DFT results

| crystal | case | theory | Mg vacancy migration barrier from a machine-learned potential [eV] |
|---|---|---|---|
| zinc blende magnesium selenide | ion: Mg, by: vacancy, directions: 1 | a learned potential (on structures that it relaxed and DFT didn't) | 0.78 |